First-principles data

Formula & Symmetry & System & Theory & Result & experiment \\
\hline
AgSe & Pa-3 & carriers: holes & a thermal average over PBEsol's bands (fitted to HSE06's, with spin-orbit coupling) & hole conductivity effective mass (HSE06 bands) 1.863 m_0 & - \\
Bi2O3 & Pa-3 & - & DFT (r2SCAN) & static dielectric constant 21 & Bi2O3 (P21/c): static permittivity = 40 \\
K$_{3}$Au$_{2}$ & P4$_{2}$/mnm & - & DFT (r2SCAN) & ρ$_{ph}$(300 K) along the best-conducting direction (r2SCAN) 19.93 μΩ cm; ρ$_{max}$/ρ$_{min}$ over crystal directions in r2SCAN 5.64; ρ$_{ph}$(77 K) from Ziman's formula with r2SCAN 10.53 μΩ cm; r2SCAN phonon-limited TCR at 300 K 0.337 % per K; Drude momentum relaxation time at T = 300 K calculated with r²SCAN 21.7 fs; ħω_p (r²SCAN) 2.26 eV & - \\
half-Heusler MnIrSb & F-43m & - & DFT (r2SCAN) & heat of formation -0.4 eV/atom & - \\
Cu$_{3}$AsS$_{4}$ & Pmn2$_{1}$ & - & DFT (r2SCAN) & ρ$_{calc}$ 4.52 g/cc; energy above the convex hull of competing phases 24 meV/atom; cohesion energy 3.58 eV/atom & density = 4.4 g/cm³ (enargite, mineral, specific gravity) \\
Na2BaO & P4/nmm & - & DFT (r2SCAN) & net magnetic moment μ 0.0 μB/atom & - \\
Nb$_{2}$O$_{3}$N & Imm2 & - & DFT (r2SCAN) & heat of formation -2.3 eV/atom & - \\
NiSi$_{3}$P$_{4}$ & Pmn2$_{1}$ & - & r2SCAN with the gap of HSE06, with independent particles & film k at 365 nm 2.51; n$_{film}$(365 nm) 3.75 & - \\
AlSi$_{8}$As & R3m & - & r2SCAN+rVV10 & largest eigenvalue of κ$_{lat}$ (r2SCAN, phonon BTE, T = 300 K) 70.86 W/m-K & - \\
Y3Zn2N4 & R-3m & - & DFT (r2SCAN) & bulk modulus B 159 GPa & - \\
Rb$_{2}$BaHf$_{4}$Ge$_{3}$O$_{16}$ & Cm & - & r2SCANh & calculated band gap E$_{g}$ 4.8 eV & - \\
Ca$_{3}$Ta$_{2}$O$_{8}$ & I4$_{1}$/a & (100) slab & DFT (r2SCAN) & surface energy per unit area 0.9 J m-2 & - \\
TlI-type silver chloride & Cmcm & - & DFT (r2SCAN) & heat of formation -0.6 eV/atom & AgCl (Fm-3m): formation enthalpy = -127.07 kJ/mol (298.15 K) \\
Cu$_{3}$Se$_{4}$ & P$\bar{3}$m1 & - & r2SCAN+rVV10 & width of the photon-energy range with indefinite permittivity 0.00 eV; CIELAB chroma C*$_{ab}$ 13; CIELAB L* 72; CIE a* -2; colour coordinate b* 13; smallest principal value of ħω_p 3.45 eV & - \\
Mg$_{7}$Ti$_{9}$N$_{16}$ & P$\bar{4}$2m & - & r2SCAN+DMFT at 600 K with no U on the anions & DMFT optical conductivity integrated up to 0.5 eV, normalized to the band-structure value 91 %; T$_{vis}$ of a 10 nm metal film from DMFT 62 %; solar absorptance α$_{s}$ of a planar surface (DMFT) 70 %; DMFT-calculated linear absorption coefficient for 5000 nm light 25.9 per μm; DMFT reflectance at 5000 nm 88 %; PM-phase bandgap E$_{g}$ in the DMFT calculation of optical spectra 0.0 eV & - \\
Cd$_{3}$GaSbSe$_{2}$S & Pmm2 & - & DFT (r2SCAN) & ρ$_{calc}$ 5.33 g/cc; cohesion energy 2.68 eV/atom & - \\